Calculated properties

We ran r2SCAN+rVV10 on Tl2LaP2S7 in C2/m, no. 12 (remark: has imaginary modes; without LO-TO splitting) and found that its maximum zone-center phonon frequency (no LO-TO splitting) is 621 cm^-1.
When ordered Mg2.5Zn0.5N2 in Pmmn, no. 59 is calculated with r²SCAN (remark: without LO-TO splitting), the maximum zone-center phonon frequency (no LO-TO splitting) is 625 cm^-1.